{"compound": "Sr₃SnSe₄ (strontium tin selenide)", "space_group": "I4̄3m", "system": "As_Se", "method": "the study of a defect in HSE06 (with r²SCAN's lattice and size correction)", "defect's donor level by HSE06, below the conduction-band bottom [eV]": 2.22, "defect's acceptor level by HSE06, above the valence-band top [eV]": 0.43, "defect's deepest level by HSE06, from the nearer band edge [eV]": 0.43}
{"compound": "Ca₂PdSnS₆O₂₄", "space_group": "R3", "method": "r²SCANh", "calculated least direct gap [eV]": 2.64, "calculated band gap with spin-orbit coupling [eV]": 2.57, "density [g/cm³]": 3.06, "energy above competing phases [meV/atom]": 14}
{"compound": "Ag₂PtS₃ (silver platinum sulfide)", "space_group": "C2/m", "method": "r²SCAN+rVV10", "calculated band gap [eV]": 0.26}
{"compound": "LaTa₃O₉ (lanthanum tantalum oxide)", "space_group": "Pnma", "method": "derived from HSE06, and from the study of self-trapping (r²SCAN, with the carrier's self-interaction removed), with any spin-orbit correction", "calculated band gap, with any spin-orbit shift, less the depth of the self-trapped hole's level [eV]": 2.76}
{"compound": "ZnAg₁₃Ba₁₄SiSb₁₃", "space_group": "P6̄", "method": "HSEsol", "density [g/cm³]": 6.51, "energy above competing phases [meV/atom]": 13}
{"compound": "Y₂Se₃ (yttrium selenide)", "space_group": "Ia3̄", "method": "DFT-HSE06", "calculated band gap [eV]": 2.66}
{"compound": "BiZnO₃ (bismuth zinc oxide)", "space_group": "R3", "method": "DFT-r2SCAN", "volume [Å³/atom]": 12.7}
{"compound": "RbHf₅N₆ (rubidium hafnium nitride)", "space_group": "P6₃/mmc", "method": "DFT-r2SCAN", "formation energy [eV/atom]": -1.71}
{"compound": "Sr₂Pb₅Cu₂S₈ (strontium lead copper sulfide)", "space_group": "P1̄", "method": "DD-r²SCANH with spin-orbit coupling", "excess of the least direct gap over the band gap by DD-r2SCANH [eV]": 0.19}
{"compound": "Hf₃GeO₈", "space_group": "I4̄2m", "method": "DFT-r2SCAN", "density [g/cm³]": 9.45, "energy above competing phases [meV/atom]": 14, "cohesive energy [eV/atom]": 7.12}
{"compound": "TaS₂Br₂", "space_group": "C2/m", "method": "DFT-r2SCAN", "formation energy [eV/atom]": -0.95}
{"compound": "Dy12Si12O41", "space_group": "C2/m", "method": "DFT-r2SCAN", "remark": "4f moments left out", "magnetic moment [μB/atom]": 0.00}
{"compound": "TiAlAcSrO₆", "space_group": "P4/nmm", "method": "DFT-HSE06", "calculated least direct gap [eV]": 4.65, "calculated band gap with spin-orbit coupling [eV]": 4.64, "density [g/cm³]": 6.95, "energy above competing phases [meV/atom]": -4}
{"compound": "PaO₄B", "space_group": "P1̄", "method": "r²SCAN+rVV10", "density [g/cm³]": 5.69, "energy above competing phases [meV/atom]": 86, "cohesive energy [eV/atom]": 7.35}
{"compound": "stannite-type ZnCu₂GeTe₄", "method": "r²SCAN+rVV10", "formation energy [eV/atom]": -0.20}
{"compound": "FeGaAlSe₄ (iron gallium aluminum selenide)", "space_group": "I4̄", "method": "DFT-HSE06", "calculated band gap [eV]": 2.64}